| Compound | Symmetry | Case | Theory | Remark | Result |
|---|---|---|---|---|---|
| AgBaFS | P4/nmm, no. 129 | Pm-for-Ag substitution (Pm_Ag), in the growth that favours it most | r2SCAN with HSE06 band edges | - | defect formation energy at the valence band maximum (q = +2) -0.01 eV; defect formation energy at the valence band maximum (q = 0) 4.28 eV |
| half-Heusler AlGeLi | - | B-for-Ge substitution (B_Ge) | r2SCAN with HSE06 band edges | - | trap level E_t − E_v (0/-) 0.02 eV; trap depth E_c − E_t (0/-) 0.40 eV |
| Al2SbAs | I-42d | (101) surface, ending in half a plane of Sb over Al, from the bulk band edges | r2SCAN+rVV10 | - | EA 3.57 eV |
| Ba2RuF8 | C2/m | (20-1) surface, ending in F over F and Ba, from the bulk band edges | HSE06 | - | E_vac − E_VBM 8.21 eV |
| 1T-LiS2V | - | (0001) surface, terminated by half a plane of Li, with S beneath | r²SCAN | - | surface relaxation Δz of the outer Li atoms (relative to the slab center, outward positive) -0.43 angstrom |
| β-N4Si3 | - | Ge–B complex (Ge_Si–B_Si) | r²SCAN | some electrons of B_Si–Ge_Si(-3) may be the host's own | E_bind for B_Si′ + Ge_Si′′ → (B_Si-Ge_Si)′′′ (energy released on pairing) -0.74 eV |
| ordered Mg0.4Cd0.6Se | I-4m2, no. 119 | (1110) surface, Mg2Cd3Se5-terminated, with Mg2Cd3Se5 beneath | r2SCAN+rVV10 | - | scalar surface stress ½ Tr f (positive if tensile) 0.2 N/m |
| Mn5Ir | Cmmm | (010) surface, ending in 2 Mn over MnIr | r²SCAN | - | work function φ 4.24 eV |
| Li2MgSi | P-43m | Zn on Li's site, site 1a at 0 0 0, in the growth that favours it most | r2SCAN with HSE06 band edges | - | defect formation energy at the valence band maximum (q = +1) 0.38 eV; defect formation energy at the valence band maximum (q = 0) 0.86 eV |
| AlNTi2 | P63/mmc, no. 194 | dilute O-for-N substitution (O_N) | r²SCAN | with a chemical potential of -3.98 eV for the replaced atom | impurity solution energy relative to its pure element -5.23 eV |
| skutterudite Co2Ge3Te3 | R-3, no. 148 | H interstitial defect (H_i) | r2SCAN with HSE06 band edges | - | trap level E_t − E_v (+/-) 0.50 eV; trap depth E_c − E_t (+/-) 0.60 eV |
| SbPS4 | P-1 | As on S's site, site 2i at 0.2 0.87 0.75 | HSE06 | further charges may be stable | trap level E_t − E_v (+/-) 1.11 eV; trap depth E_c − E_t (+/-) 1.64 eV |
| ordered Sr0.8Ca0.2O | I4/m, no. 87 | Sr-on-Ca antisite defect (Sr_Ca), in the growth that favours it most | r2SCAN with HSE06 band edges | Its formation energy is below zero at every Fermi level, so either the crystal takes up this defect in bulk, or a competing phase that would limit it isn't listed | ΔH_f (E_F = E_VBM + E_g/2) -0.14 eV |
| zinc-blende AlAs | - | C–Be complex (C_As–Be_Al) | HSE06 | shallow levels aren't counted | lowest stable net charge -2 e |
| NdPS | Pnma, no. 62 | As-for-S substitution (As_S), site 4c at 0.48 0.25 0.69 | r2SCAN with HSE06 band edges | 4f levels left out | trap level E_t − E_v (+/0) 0.16 eV; trap depth E_c − E_t (+/0) 0.60 eV; trap level E_t − E_v (0/-) 0.54 eV; trap depth E_c − E_t (0/-) 0.22 eV |
| W0.238Sn0.762S2 | P-3m1, no. 164 | statistically disordered mixed crystal | r2SCAN+rVV10 | - | volume 22.4 A^3/atom |
| ordered In0.5Al0.5P | P-4m2, no. 115 | Al-on-In antisite defect (Al_In), in the growth that favours it most | r2SCAN with HSE06 band edges | - | defect formation energy at the valence band maximum (q = 0) 0.00 eV |
| monoclinic HfO2 | P21/c | Ca on Hf's site next to Ca on Hf's site | PBE0 | the host may rearrange around Ca_Hf–Ca_Hf(-2); the host may rearrange around Ca_Hf(0) | E_bind for Ca_Hf′′ + Ca_Hf× → (Ca_Hf-Ca_Hf)′′ (energy released on pairing) 0.92 eV |
| BrIPu | C2/m, no. 12 | - | r2SCAN+rVV10 | - | μ_Pu 5.29 μB; μ_I -0.04 μB |
| Ag2BeSnSe4 | I-4 | Be on Sn's site, in the growth that favours it most | r2SCAN+rVV10 with HSE06 band edges | further charges may be stable | ΔH_f (E_F = E_VBM + E_g/2) 1.22 eV |
| beta-Ga2O3 | C2/m, no. 12 | S–C complex (S_O–C_O) | HSE06 | C_O–S_O(+6) may not be converged; the host may rearrange around C_O–S_O(+6) | metastable trap level E_t − E_v (6+/5+) 1.94 eV; metastable trap depth E_c − E_t (6+/5+) 2.24 eV |
| stannite Cu2GeS4Zn | I-42m, no. 121 | vacant Cu site (Va_Cu), in the growth that favours it most | r2SCAN with HSE06 band edges | - | defect formation energy at the valence band maximum (q = 0) 0.89 eV; defect formation energy at the valence band maximum (q = -1) 0.97 eV |
| ordered In0.875Al0.125P | F-43m, no. 216 | H interstitial defect (H_i) | HSE06 | - | trap level E_t − E_v (+/-) 1.23 eV; trap depth E_c − E_t (+/-) 0.47 eV |
| F5O2Pd | P1, no. 1 | (011) surface, F-terminated, with F and O2PdF beneath | r2SCAN+rVV10 | The work function lies outside the usual range, so it may be wrong | work function φ 9.26 eV |